Simulation summary

* Cs2SF6 in P-3m1: r²SCAN per-atom electron population of the occupied Cs(5p) states 6.0, occupied Cs 5p band centre relative to the VBM -6.42 eV, per-atom electron population of the occupied S(3p) states 1.8, occupied S 3p band centre relative to the VBM -7.14 eV, per-atom electron population of the occupied F(2p) states 5.5, occupied F 2p band centre relative to the VBM -3.65 eV
* Cu5Au6Ge in Cmmm: r²SCAN per-atom electron population of the occupied Cu(3d) states 9.8, centre of gravity of the occupied Cu 3d states with respect to the Fermi energy -2.53 eV, per-atom electron population of the occupied Au(5d) states 9.7, centre of gravity of the occupied Au 5d states with respect to the Fermi energy -4.88 eV, per-atom electron population of the occupied Ge(4s) states 1.7, centre of gravity of the occupied Ge 4s states with respect to the Fermi energy -8.59 eV
* La₂Cu₃Si in Fmmm: r²SCAN per-atom electron population of the occupied La(5d) states 2.2, centre of gravity of the occupied La 5d states with respect to the Fermi energy -2.22 eV, per-atom electron population of the occupied La(4f) states 0.2, centre of gravity of the occupied La 4f states with respect to the Fermi energy -1.75 eV, per-atom electron population of the occupied Cu(3d) states 9.7, centre of gravity of the occupied Cu 3d states with respect to the Fermi energy -3.19 eV
* Na₈SnSi₆O₁₈ in R3̄m: r²SCAN per-atom electron population of the occupied Sn(5s) states 0.6, occupied Sn 5s band centre relative to the VBM -7.03 eV, per-atom electron population of the occupied Sn(5p) states 0.9, occupied Sn 5p band centre relative to the VBM -4.36 eV, per-atom electron population of the occupied Si(3p) states 0.9, occupied Si 3p band centre relative to the VBM -4.10 eV
* Nb₅S₂ in I4/mmm: r2SCAN+rVV10 per-atom electron population of the occupied Nb(4d) states 4.2, centre of gravity of the occupied Nb 4d states with respect to the Fermi energy -2.19 eV, per-atom electron population of the occupied S(3p) states 4.4, centre of gravity of the occupied S 3p states with respect to the Fermi energy -5.44 eV
* C30H26F8S2 in P-1: r2SCAN+rVV10 per-atom electron population of the occupied C(2p) states 2.7, occupied C 2p band centre relative to the VBM -5.36 eV, per-atom electron population of the occupied H(1s) states 0.7, occupied H 1s band centre relative to the VBM -5.00 eV, per-atom electron population of the occupied S(3p) states 3.8, occupied S 3p band centre relative to the VBM -4.00 eV
* Ba2Mn(OH)6 in P21/c: r2SCAN+U per-atom electron population of the occupied H(1s) states 0.3, occupied H 1s band centre relative to the VBM -6.70 eV
* C₂₄H₄₀N₂O₁₂ in P1̄: r2SCAN+rVV10 per-atom electron population of the occupied C(2p) states 2.7, occupied C 2p band centre relative to the VBM -5.32 eV, per-atom electron population of the occupied H(1s) states 0.6, occupied H 1s band centre relative to the VBM -6.21 eV, per-atom electron population of the occupied O(2p) states 4.8, occupied O 2p band centre relative to the VBM -4.12 eV
* Na3CrO4 in P21: r2SCAN+U per-atom electron population of the occupied Cr(3d) states 3.9, occupied Cr 3d band centre relative to the VBM -5.01 eV, per-atom electron population of the occupied O(2p) states 5.0, occupied O 2p band centre relative to the VBM -3.88 eV
* YScInGa in F4̄3m: r²SCAN per-atom electron population of the occupied In(5p) states 2.3, centre of gravity of the occupied In 5p states with respect to the Fermi energy -2.47 eV, per-atom electron population of the occupied Ga(4s) states 1.2, centre of gravity of the occupied Ga 4s states with respect to the Fermi energy -6.49 eV, per-atom electron population of the occupied Ga(4p) states 2.3, centre of gravity of the occupied Ga 4p states with respect to the Fermi energy -2.46 eV
* Li₅MnI₈ in Cmmm: r2SCAN+U+rVV10 per-atom electron population of the occupied Mn(3d) states 5.3, centre of gravity of the occupied Mn 3d states with respect to the Fermi energy -4.08 eV, per-atom electron population of the occupied I(5p) states 5.5, centre of gravity of the occupied I 5p states with respect to the Fermi energy -1.64 eV
* MgPdPt₁₄ in P4/mmm: r²SCAN per-atom electron population of the occupied Pd(4d) states 9.2, centre of gravity of the occupied Pd 4d states with respect to the Fermi energy -2.93 eV, per-atom electron population of the occupied Pt(5d) states 9.0, centre of gravity of the occupied Pt 5d states with respect to the Fermi energy -3.34 eV